DFT results

At the r2SCAN level, Cu<sub>3</sub>PS<sub>4</sub> (I-42m, tetragonal) shows a ΔH<sub>f</sub> of -0.4 eV per atom.

At the HSE06 level, BiCsNa<sub>2</sub> (Pmmn, orthorhombic) (remark: doubtful: it includes the strain energy of another functional's geometry) shows a ΔH<sub>f</sub> of -0.4 eV per atom.

At the r2SCAN level, MgPb<sub>2</sub>S<sub>6</sub>Sn<sub>3</sub> (C2/m, monoclinic) (remark: doubtful) shows an electron band mass of 0.18 m_0.

According to PET-OMat-S (machine-learned potential), LaPtGaN (P4/nmm) (-1.2% uniaxial strain along [100]) has a strain energy per atom of 0.601 meV atom⁻¹ and a σ (uniaxial, tension positive) of -0.923 GPa.

At the r2SCAN+rVV10 level, monoclinic benzene (C<sub>6</sub>H<sub>6</sub>) (at 3 GPa) (remark: doubtful) shows a direction-averaged hole mass m<sub>h</sub> (harmonic mean) of 1.963 m_0.

According to LAK, SnGe4Se3Te2 (I4mm) has an electron band mass of 0.20 m_0.

At the r2SCAN level, Ag<sub>3</sub>BiGa<sub>2</sub>Se<sub>6</sub> (C2/m, monoclinic) shows an average distance from the Bi site to its 6 nearest neighbors of 2.909 Å.

At the PBEsol level, AlPo<sub>2</sub>Tl (I4/mcm, tetragonal) (+3% biaxial strain in the (001) plane) shows a strain energy per atom of 7.351 meV atom⁻¹ and a half-trace of the in-plane stress tensor (compression negative) of 1.222 GPa.

At the PET-MAD-S 1.6 (machine-learned potential) level, C<sub>3</sub>Ge<sub>10</sub>Pb (Imm2, orthorhombic) (remark: without LO-TO splitting) shows a highest Γ-point phonon frequency of 708 1/cm.

At the PBEsol level, RbKAgSb (P-6m2) shows a ΔH<sub>f</sub> of -0.3 eV per atom.

At the PBEsol level, BaF<sub>6</sub>NaV (P312, trigonal) (+0.5% biaxial strain in the (0001) plane) shows a maximum spin magnetic moment on a single atom of 1.798 μ_B, a strain energy per atom of 0.047 meV atom⁻¹ and a half-trace of the in-plane stress tensor (compression negative) of 0.305 GPa.

At the r2SCAN level, La<sub>2</sub>MoN<sub>6</sub>W (R3, rhombohedral) shows a volumetric mass density of 8.160 g/cm3, a mean nearest-neighbour (NN) spacing of 2.009 Å, a length of lattice vector a of 5.690 Å, a cell parameter along the c axis of 13.97 Å and an average distance from the La site to its 6 nearest neighbors of 2.601 Å.